Calculated properties

With DFT (r2SCAN), we obtain for FePtAu2 in P4mm a Drude plasma frequency of 6.39 eV, an RMS Fermi velocity of 6.77 ×10⁵ m/s, a ρλ of 9.93 ×10⁻¹⁶ Ω m², a lowest Drude plasma frequency of 6.09 eV, a largest principal plasma frequency of 6.53 eV and a resistivity × MFP along the best axis of 8.74 ×10⁻¹⁶ Ω m². With DFT (r2SCAN), we obtain for Ca12MgZn6 in Im-3 a Drude plasma frequency of 2.10 eV, an RMS Fermi velocity of 2.52 ×10⁵ m/s and a ρλ of 31.1 ×10⁻¹⁶ Ω m².